Computed values

compound; case; functional; remark; length of the shortest molybdenum–molybdenum bond [angstrom]; upper end of the Mo–Mo bond-length range [angstrom]; shortest Mo(surface)–C(adsorbate) bond length [angstrom]; d_max(Mo–C) to the adsorbate [angstrom]
bare Mo(110); "surface Mo atom (bonded to 10 Mo, and to 2 C of the adsorbate; 0.2 Å above the adsorbate-free surface's top heavy atom) beside intact adsorbed HfCp(NMe2)3, coverage 0.89 per nm²"; r2SCAN+rVV10; partly dissociated, with a bond stretched by over 18%; 2.64; 3.25; 2.48; 2.54